Calculated properties

- anatase TiO2 co-doped with 2 La and 1 W on Ti sites per 8 formula units, lowest arrangement found, stress-free, space group P1, the ideal anatase cell's axes a ≤ b: DFT-LDA (remark: the same calculation in r2SCAN+rVV10 missed its lab check; the anatase cell is probably only metastable; the anatase cell is partly reconstructed) soft TO mode frequency for E ∥ a 503 cm⁻¹, soft phonon frequency for polarization along b 174 cm⁻¹, frequency of the c-polarised soft phonon 162 cm⁻¹, soft-mode dielectric strength normalised to the sum over all polar phonons (E ∥ a) 0.14, soft-mode fraction of the ionic dielectric constant along b 0.14, soft-mode fraction of the ionic dielectric constant along c 0.16
- perovskite SrTiO3 with 1 Sr replaced by Ba and 1 Ti by Hf in a supercell of 8 formula units, one quasi-random cell, stress-free, space group R3: r²SCAN+rVV10 (remark: not checked against measurements) average distance from Sr to its bonded neighbors 2.742 Å, length of the shortest bond to any strontium atom 2.596 Å, effective co-ordination number of strontium 11.1, Δr_max(Sr) from the ideal site 0.12 Å, average distance from Ba to its bonded neighbors 2.810 Å, length of the shortest bond to any barium atom 2.718 Å
- PtAl2 (platinum dialuminide) (Fm-3m, No. 225), fluorite-type structure, in hydrostatic tension: r2SCAN meta-GGA σ_hyd (tensile, mean linear strain 0.8%) 3.23 GPa, σ_hyd (tensile, mean linear strain 2%) 7.42 GPa, σ_hyd (tensile, mean linear strain 4%) 12.9 GPa, σ_hyd (tensile, mean linear strain 6%) 16.8 GPa, σ_hyd (tensile, mean linear strain 8%) 19.5 GPa, σ_hyd (tensile, mean linear strain 10%) 21.2 GPa
- WC (tungsten monocarbide) (P-6m2, No. 187), Cr diffusion via vacancies, on W's site, paired with a vacancy of W: PBEsol on r²SCAN geometries (remark: not checked against measurements) vacancy–solute binding energy, positive for attraction 0.06 eV
- amorphous oxide with a metal composition of In:Ga:Zn = 3:1:1, In atom (bonded to 6 O; 3.45 Å from the defect) at interstitial H (charge -1; as H on metal; nearest metals Ga at 1.8 Å, In at 1.9 Å, Zn at 3.0 Å, In at 3.4 Å and In at 3.4 Å): LAK on r²SCAN geometries (remark: such values missed their lab check, which had only other elements; a learned potential made the glass; usually not the lowest form at this charge) ¹¹⁵In quadrupolar coupling constant C_Q 162 MHz
- gaseous YCp2H, name: bis(cyclopentadienyl)hydridoyttrium: ωB97M-V//ωB97X-D3(BJ) weight of Y-centered 4d orbitals in the relaxed anion's excess-electron orbital 40 %, weight of Y-centered 5s orbitals in the relaxed anion's excess-electron orbital 25 %, weight of C-centered 2p orbitals in the relaxed anion's excess-electron orbital 10 %, proportion of the additional electron's orbital in the relaxed negative ion not described by the free atoms' occupied shells 24 %, rms radius of the anion orbital holding the extra electron after geometry relaxation 2.9 Å
- monoclinic hafnium(IV) oxide (P21/c, No. 14), Ti_{Hf}–N_{i} complex, net spin 0 μB at charge +3 and 1 μB at charge +2, in a metastable form at charge +2: r2SCAN meta-GGA (remark: it has rearranged away from the named sites; the host also self-traps holes; such energies were too low in their lab check) vertical emission energy for recombination of a valence band hole with the defect in charge state +2 1.79 eV, vertical absorption energy for exciting a valence band electron to the defect at charge +3 3.66 eV
- the aqueous cleavage of the Si-Si bond of SiH2(SiH3)-SiH3 (a cluster model of silicon) by HF2⁻, 1 further explicit water, etchant at 1 mol/L, associative path: ωB97M-V/SMD//B3LYP-D4 (remark: this method missed its lab check; with so few waters the barrier may be far off) ΔE‡_elec(gas) contribution to ΔG‡ (25 °C) 7.2 kJ mol⁻¹, solvation part of ΔG_act (continuum model, T = 25 °C) 68.3 kJ mol⁻¹, ΔZPE‡ at 25 °C -11.5 kJ mol⁻¹, thermal enthalpy term in the activation free energy at 25 °C 1.1 kJ mol⁻¹, −TΔ‡S (25 °C) 43.8 kJ mol⁻¹
- unsupported (001) nanosheet comprising 6 cationic layers of m-Hf0.5Zr0.5O2 (P21/c), Hf and Zr in alternate planes, 2×1 cell, bare, doped with 2 Sm for Hf and 1 O vacancy per 53 Å² cell, dopants in the second cation layer at the face with the lower vacuum level before doping: one-shot HSE06 on r²SCAN+rVV10 orbitals and geometries (remark: not checked against measurements; the k-mesh can miss a band edge; 4f levels left out) ionisation energy at the face with the higher vacuum level before doping 8.89 eV, vacuum level minus VBM at the face whose vacuum level was lower before doping 7.72 eV, EA at the face with the higher vacuum level prior to doping 4.00 eV, electron affinity at the face with the lower vacuum level before doping 2.83 eV, computed E_gap (counting any surface states) 4.89 eV
- cadmium-doped Si3Ge (P-4m2) containing 7.5×10²⁰ cm⁻³ of substitutional Cd_Ge (6.25% of that sublattice), ordered alloy, periodic array of neutral dopants, at the undoped r2SCAN lattice, no spin-orbit coupling: TASK on r²SCAN geometries (remark: not checked against measurements; its carriers are neither clearly free nor bound; the valence band edge is ill-defined) computed centre of gravity of the impurity band in the band gap above the top of the valence band 0.13 eV, computed E_bottom(in-gap impurity band) − EV -0.15 eV, computed upper edge of the in-gap impurity band relative to the VBM 0.36 eV, occupied fraction of the impurity-derived gap states 25 %, weight of the in-gap impurity states on the Cd site 15 %, contribution from the neighbours of Cd to the impurity band in the band gap 24 %
- gas-phase silylation reaction SnCl2 + Si2Cl6 → Sn(SiCl3)Cl + SiCl4: ωB97X-D3(BJ) Sn-Si distance (new bond, first product) 2.61 Å, first-product Mayer bond order for the newly created Sn–Si bond 0.89, Sn Hirshfeld charge (first product) 0.38 e, Si-Cl bond length in the second product (bond formed by the reaction) 2.02 Å, Mayer bond index for the Si-Cl bond formed in the second product 1.25, Hirshfeld atomic charge of Si in the second reaction product 0.34 e
- wz-ZnO with Y and compensating vacancies on 8.33% and 4.17% of the cation lattice sites, respectively, stress-free, one quasi-random Zn42Y4O48 cell, uniform polarization reversal through the layered hexagonal structure: HSE06 on r²SCAN+rVV10 geometries computed E_gap (at the transition state) 2.68 eV